Computed values

HSE06 gives the C_Si defect near the SiO2/4H-SiC interface, polar-face model 3 (5.1 Å into the amorphous SiO2 from interface 1, the Si face, (0001), of 4H-SiC against SiO2, at a site bonded to 4 O) (remark: one site in one model; this method missed its lab check) an isotropic C-13 hyperfine parameter of the atom with the largest spin population, charge -1 of 407.5 MHz.